Computed values

* the reaction Zr(cyclo[C(CH3)CHCCHCH])* → Zr* + cyclo[C(CH3)CHCCHCH]* on Al-terminated D023-ZrAl3(110): RPBE//rev-vdW-DF2 activation barrier from the adsorbed reactant 2.35 eV
* Pca2_1 Hf0.5Zr0.5O2:(La,Y) with 6.25% La and 6.25% Y on the cation sublattice and 3.12% charge-compensating V_O on the O sublattice, no applied stress, random alloy modelled by one Hf14Zr14La2Y2O62 SQS, single-domain, axis convention: 1 the longest axis, 3 parallel to P on the fluorite-referenced branch: PBEsol (remark: not checked against measurements) elastic constant C11 320 GPa, elastic constant C22 355 GPa, elastic constant C33 360 GPa, elastic constant C23 130 GPa, elastic constant C13 118 GPa, elastic constant C12 135 GPa
* ZrO2 (polar orthorhombic, No. 29) doped with Sc and W on 6.25% and 3.12% of the cation sites respectively, no applied stress, random alloy modelled by one Zr29Sc2WO64 SQS, single-domain, axis convention: 1 the longest axis, 3 parallel to P on the fluorite-referenced branch: HSE06 (remark: not checked against measurements) piezoelectric constant d33 -2.1 pm/V, piezoelectric constant d31 -7.2 pm/V, piezoelectric constant d32 -2.5 pm/V, piezoelectric constant d15 -5.5 pm/V, piezoelectric constant d24 6.7 pm/V, piezoelectric constant d33,f of a clamped film (along c) -4.37 pm/V
* amorphous oxide of In and Zn in the atomic ratio 2:1, In atom (bonded to 5 O; 3.78 Å from the defect) at interstitial H (charge -1; as H on metal; nearest metals Zn at 1.6 Å, Zn at 1.7 Å, In at 2.9 Å, In at 3.3 Å and Zn at 3.6 Å): r2SCAN (remark: such values missed their lab check, which had only other elements; a learned potential made the glass; usually not the lowest form at this charge; includes a lasting rearrangement of the glass) quadrupole coupling C_Q of ¹¹⁵In 153 MHz, field-gradient asymmetry η 0.34